crystal & space group & system & theory & remark & result \\
\hline
SiClOC(CH$_3$)(CHC(CH$_3$)(O))* → SiOC(CH$_3$)(CHC(CH$_3$)(O))* + Cl* on the Si-terminated (011) surface of MnP-type RhSi (b < a < c) & - & - & rev-vdW-DF2 & not checked against measurements & ΔE of reaction with adsorbates at infinite separation 0.46 eV \\
monoclinic zirconium dioxide & No. 14 & N substituting for O (N$_\text{O}$), charge 0, spin 1/2, on the O site with 3 Zr at a mean 2.09 Å, about C1 symmetry, nucleus: O with 4 Zr at 2.16 to 2.27 Å, 2.99 Å from the atom with the most spin, mean of 2 alike & r2SCAN on HSE06 geometries & this charge is never the stable one & quadrupolar coupling constant χ of oxygen-17 -0.78 MHz; integrated spin magnetization in the atom's Voronoi volume 0.015 electrons \\
missing silicon atom near the interface of pseudomorphic Si$_{0.75}$Ge$_{0.25}$ on Si(001) & - & 4.8-Å depth into Si$_{0.75}$Ge$_{0.25}$ relative to interface 1, bonded to 4 Si atoms & HISS & one site in one model; shallow levels aren't counted; the defect moves or rebonds away from this site; a nearby site is lower; a lower state of another sort isn't counted; includes a wider rearrangement of the stack & most stable defect charge state with the Fermi energy at the valence-band maximum of Si$_{0.75}$Ge$_{0.25}$ 1 e; stable charge state for the Fermi level at the Si$_{0.75}$Ge$_{0.25}$ conduction band minimum -2 e \\
lone tantalum adatom on suspended monolayer 1H-WS$_2$ with one W vacancy and its entire first S coordination shell of six atoms also vacant & - & as-landed position, N$_{sheet}$ = 74 with PBC & HSE06+rVV10 on r2SCAN+rVV10 geometries & - & E$_{HOMO}$ vs. vacuum level on the side with the atom -6.00 eV; LUMO energy relative to the vacuum level on the atom's side -5.17 eV \\
bare monoclinic HfO2(001) & - & etch step PF3(g) → F (on 2 Hf) + PF2 (on 1 Hf and 1 O) (PF3 breaking its P-F bond), 1.06 nm² cell & rev-vdW-DF2//r2SCAN+rVV10 & not checked against measurements; the surface is metastable, as it has a lower form & activation energy from the adsorbed state 0.07 eV; transition-state energy relative to the separated reactants -0.59 eV; reverse barrier 2.19 eV; overall activation barrier (maximum energy increase from any state to a subsequent one) 0.07 eV \\
diamond cubic Si & Fd-3m & Ga on Si's site next to Sn on Si's site, charge 0, spin 1/2, about C3v symmetry, nucleus: Si with 4 Si at 2.35 to 2.36 Å, 3.87 Å from the atom with the most spin, mean of 3 alike & r2SCAN on HSE06 geometries & probably depends on the cell's size; the isotropic part lacks core polarization & isotropic part of the ²⁹Si hyperfine tensor -8.39 MHz; silicon-29 dipolar hyperfine coupling constant (A∥ − A$_{iso}$)/2 -3.74 MHz \\
methylated amorphous SiO2 (a model of SiOCH), with 2.8 Si-CH3 and 1.4 OH per nm², carrying the product of Ru(chd)(CO)3 → Ru(chd)(CO)2* + CO & - & H2 adsorbed, 1.45 nm² periodic slab, gas held at 10 Pa & transition-state theory on ωB97M-V//r2SCAN+rVV10 & not checked against measurements; one patch of a glass that a learned potential made; the slab may have a lower form & base-10 logarithm of the equilibrium fractional coverage of the intact adsorbate at 250 °C, without reactions -6.9 \\
clean copper (111) surface & - & reaction [I]* + Hf(NMe2)4 → NMe2* + [I]Hf(NMe2)3 (Hf(NMe2)4 = tetrakis(dimethylamido)hafnium) at a full inhibitor layer of iodoethane (bound by EtI → C2H5* + I*; 2.7 per nm²), 1.48 nm² periodic slab, gas held at 10 Pa & transition-state theory on optB88-vdW//r2SCAN+rVV10 & not checked against measurements; from a constrained structure, not a true saddle; with estimated vibrations & log10(k/s⁻¹) from the adsorbed state at 250 °C -4.7 \\
(Zn, W)-codoped w-GaN with Zn on 25% and W on 8.33% of cation sites & - & zero stress, one Ga$_{32}$Zn$_{12}$W$_4$N$_{48}$ special quasirandom structure (SQS), single-domain & r2SCAN+rVV10 & not checked against measurements; the gap is narrow, which makes responses unsure & second-order elastic constant C11 290 GPa; second-order elastic constant C12 121 GPa; second-order elastic constant C13 97 GPa; second-order elastic constant C33 319 GPa; second-order elastic constant C44 75 GPa \\
clean TiN(100) & - & inhibitor layer of (dimethylamino)trimethylsilane (bound by SiMe3(NMe2) → SiC5H14N* + ½ H2), simulation cell cross-section 1.78 nm² & optB88-vdW//r2SCAN+rVV10 & r2SCAN+rVV10 missed its lab check on layers' densities and losses; its electronic state is in doubt; this layer may not form & coverage at saturation, defined by site exhaustion or by further molecules gaining over 0.5 eV less than the first 2.2 molecules per nm² \\
monoclinic (P21/c) ZrO2 with Sc on 6.25% of the cation sites and compensating vacancies on 1.56% of the O sites & - & clamped to the polar phase's (001) plane at +3% biaxial strain, in its own lowest orientation, one quasi-random Zr30Sc2O63 cell & r²SCAN & not checked against measurements & mean static dielectric constant at fixed strain 20.3; static permittivity normal to the film at fixed strain, with its long axis in the film's plane and its twofold axis in the film's plane 21.9; orientationally averaged ε$_∞$ 4.79; ε$_{min}$^S (static, smallest principal value) 17.5; intermediate principal component of the static permittivity tensor (clamped) 21.3; greatest principal value of the static relative permittivity tensor at zero strain change 22.0 \\
(110) surface of NiAl with 4.3 terrace F per nm² & - & etch step *NiF + *F → NiF2(g) (the Ni is an adatom, and takes F from the terrace), 0.92 nm^2 surface supercell & RPBE//r2SCAN+rVV10 & not checked against measurements; the open-shell product is less sure & energy change of reaction through to fully separated products 2.50 eV; energy change on desorption of the gaseous product 2.62 eV; negative of the adsorption energy of the gaseous product in its most stable adsorbed form found 2.49 eV \\
Ir (iridium) & No. 225 & shear plane (111), shear direction [-1-12], remaining stresses zero & r²SCAN & - & deformation energy (1.4% strain in shear) 1.9 meV/atom; deformation energy (3.5% strain in shear) 11.9 meV/atom; deformation energy (7% strain in shear) 47.9 meV/atom; deformation energy (10.5% strain in shear) 106.6 meV/atom; deformation energy (14% strain in shear) 184.4 meV/atom \\
a-Si$_3$N$_4$ with 4.3 NH$_2$/nm² and 4.3 NH/nm² & - & reaction N-H* + Ru(C6H6)(chd) → N-Ru(C6H6)(chd·H)* (Ru(C6H6)(chd) = (benzene)(1,3-cyclohexadiene)ruthenium) at a full inhibitor layer of acetic acid (bound by AcOH + NH2* → C2H3O2* + NH3; 4.3 per nm²), simulation cell cross-section 1.16 nm² & HSE06-D3(BJ)//r2SCAN+rVV10 & not checked against measurements; a spectator ligand has slipped on or left its metal; its edge-sharing tetrahedra may be unusually reactive; one patch of a glass that a learned potential made; the slab has a lower form & transition-state energy relative to the separated reactants 1.49 eV; activation barrier from the adsorbed state 2.34 eV; change in transition-state energy due to the inhibitor (inhibited − uninhibited, most favorable site on each) 0.54 eV; reaction energy from the separated reactants to the adsorbed products 0.94 eV \\
gas-phase electron-impact dissociative ionization RhH(PF$_3$)$_3$ + e⁻ → PF$_3$⁺ + RhH(PF$_3$)$_2$ + 2e⁻ & - & - & ωB97M-V//ωB97X-D3(BJ) & not checked against measurements & thermochemical threshold E$_{th}$(0 K) 13.06 eV \\
gas-phase ion-pair formation e⁻ + InMe(OMe) → In(OMe)⁺ + CH3⁻ + e⁻ & - & - & CCSD(T)//ωB97X-D3(BJ) & not checked against measurements & thermochemical threshold E$_{th}$(0 K) 8.93 eV \\